Simulation summary

At the r2SCAN + spin-orbit coupling level, electrons in Zr3WN6 (space group Cmc21) shows a maximum power factor divided by relaxation time at 300 K of 9.5 ×10¹⁰ W/(m K² s), a maximum power factor divided by relaxation time at 600 K of 25 ×10¹⁰ W/(m K² s) and a maximum power factor divided by relaxation time at 900 K of 35 ×10¹⁰ W/(m K² s).